r2SCAN with HSE06's shift predicts that In₂O₃–MgO–Al₂O₃ glass (43.8 mol% In₂O₃, 46.2 mol% MgO, 10 mol% Al₂O₃) (remark: a learned potential made the glass) has a n at 633 nm of 1.962.
r2SCAN with HSE06's shift predicts that In₂O₃-ZnO-Ga₂O₃ glass (molar ratio 58:31.9:10.1) (remark: a learned potential made the glass) has a n at 633 nm of 2.135.
r2SCAN with HSE06's shift predicts that In₂O₃–ZnO–HfO₂ glass (25.8 mol% In₂O₃, 50.3 mol% ZnO, 23.9 mol% HfO₂) (remark: a learned potential made the glass) has a n at 633 nm of 2.082.
r2SCAN with HSE06's shift predicts that In₂O₃–SnO₂–GeO₂ glass (41.8 mol% In₂O₃, 34 mol% SnO₂, 24.1 mol% GeO₂) (remark: a learned potential made the glass) has a n at 633 nm of 2.078.
r2SCAN with HSE06's shift gives amorphous In55Sn28Zn17 oxide (remark: a learned potential made the glass) a n at 633 nm of 2.108.
r2SCAN with HSE06's shift gives amorphous In66Zn19Sn15 oxide (remark: a learned potential made the glass) a n at 633 nm of 2.125.
r2SCAN with HSE06's shift gives SiO₂–La₂O₃–TiO₂ glass (88.3 mol% SiO₂, 6.4 mol% La₂O₃, 5.3 mol% TiO₂) (remark: a learned potential made the glass) a n at 633 nm of 1.594.
r2SCAN with HSE06's shift gives In₂O₃–SnO₂–ZnO–Al₂O₃ glass (41.2 mol% In₂O₃, 35.3 mol% SnO₂, 17.6 mol% ZnO, 5.9 mol% Al₂O₃) (remark: a learned potential made the glass) a n at 633 nm of 2.073.
r2SCAN with HSE06's shift predicts that SnO₂–ZnO–MgO glass (60 mol% SnO₂, 29 mol% ZnO, 11 mol% MgO) (remark: a learned potential made the glass) has a n at 633 nm of 2.020.
r2SCAN with HSE06's shift gives In₂O₃–SnO₂–ZnO–SiO₂ glass (37 mol% In₂O₃, 32.9 mol% SnO₂, 19.2 mol% ZnO, 11 mol% SiO₂) (remark: a learned potential made the glass) a n at 633 nm of 2.049.
r2SCAN with HSE06's shift predicts that In₂O₃–Ga₂O₃–GeO₂ glass (63.9 mol% In₂O₃, 21.3 mol% Ga₂O₃, 14.8 mol% GeO₂) (remark: a learned potential made the glass) has a n at 633 nm of 2.054.
r2SCAN with HSE06's shift gives In₂O₃-ZnO-SnO₂ glass (molar ratio 22.7:41.7:35.6) (remark: a learned potential made the glass) a n at 633 nm of 2.103.
r2SCAN with HSE06's shift predicts that amorphous In85Hf15 oxide (remark: a learned potential made the glass) has a n at 633 nm of 2.120.
r2SCAN with HSE06's shift predicts that amorphous In72Sn22Zn6 oxide (remark: a learned potential made the glass) has a n at 633 nm of 2.122.
r2SCAN with HSE06's shift gives ZnO–SiO₂–GeO₂ glass (50 mol% ZnO, 30 mol% SiO₂, 20 mol% GeO₂) (remark: a learned potential made the glass) a n at 633 nm of 1.734.
r2SCAN with HSE06's shift gives In₂O₃–HfO₂ glass (80.2 mol% In₂O₃, 19.8 mol% HfO₂) (remark: a learned potential made the glass) a n at 633 nm of 2.113.